Simulation summary

- Sc5Ti2B8C2H2 (space group R3m): r2SCAN mean atomic volume 10 Å^3/atom
- TaW<sub>4</sub> (space group I4/mmm), (105) face: r2SCAN E<sub>vac</sub> − E<sub>F</sub> 4.8 eV
- K<sub>2</sub>NaZn<sub>4</sub>InF<sub>12</sub> (space group Imm2): derived from HSE06, and from the study of self-trapping (r2SCAN+rVV10, with the carrier's self-interaction removed), with any spin-orbit correction theoretical bandgap with any SOC correction, minus the depth of the hole polaron level 1.52 eV
- Y3TaO7 (space group C2221), interstitial H: derived from HSE06, and from the study of a defect (r2SCAN, against HSE06's band edges) defect formation energy of hydrogen in the +1 charge state at the hydrogen donor transition level 1.44 eV